According to r2SCAN+SOC, free carriers (electrons) in beta-KBiSe$_2$ (remark: The undoped crystal's own electrons and holes change the coefficient by 10 μV/K or more up to 10¹⁸ per cm³ at 900 K, and the second set's often at heavier doping and lower temperature too. Those values hang on the gap, and on giving electrons and holes the same relaxation time. r2SCAN usually makes a gap too narrow. HSE06 gives these bands a gap of 1.17 eV) has a Seebeck coefficient at 600 K (doping 1e+18 per cm³) of -464 μV/K, a Seebeck coefficient at 600 K (doping 1e+19 per cm³) of -271 μV/K and a Seebeck coefficient at 600 K (doping 1e+20 per cm³) of -113 μV/K.

According to r2SCAN+SOC, free carriers (electrons) in TiAl3-type NbGa$_3$ (remark: The undoped crystal's own electrons and holes change the coefficient by 10 μV/K or more up to 10²¹ per cm³ at 300 K, up to 10²¹ at 600 K and up to 10²¹ at 900 K, and the second set's often at heavier doping and lower temperature too. Those values, of which some even have their sign reversed, hang on the overlap, and on giving electrons and holes the same relaxation time. HSE06 gives these bands no gap) has a Seebeck coefficient at 600 K (doping 1e+18 per cm³) of 3 μV/K, a Seebeck coefficient at 600 K (doping 1e+19 per cm³) of 2 μV/K, a Seebeck coefficient at 600 K (doping 1e+20 per cm³) of 1 μV/K and a Seebeck coefficient at 600 K (doping 1e+21 per cm³) of -8 μV/K.